At the r2SCAN+rVV10 level, SiH3(NMe2) adsorbed on bare Nb(110) (coverage 0.81 per nm², intact) (remark: at best metastable, as a reacted form is lower in r2SCAN+rVV10) shows a shortest adsorbate–surface Si–Nb distance of 2.64 Å, a shortest adsorbate–surface N–Nb distance of 2.30 Å, a shortest adsorbate–surface H–Nb distance of 1.91 Å, a largest change in Si-H bond length on adsorption of 0.211 Å, a largest change in Si-N bond length on adsorption of 0.139 Å and a largest change in C-N bond length on adsorption of 0.027 Å.